DFT results

Within r2SCAN+rVV10, P21/c HfO₂ with 6.25% of the cations replaced by Y, charge-balanced by O vacancies at 1.56% site concentration (in-plane lattice fixed to the polar phase's (001) plane at -3% biaxial strain, most stable orientation of this phase, one Hf₃₀Y₂O₆₃ special quasirandom structure) is found to have an ECN(Y) of 6.1, an average length of bonds to Y of 2.208 angstrom, an ECN(Hf) of 6.5, an average length of bonds to Hf of 2.098 angstrom, an ECN(O) of 3.4 and an average length of bonds to O of 2.102 angstrom.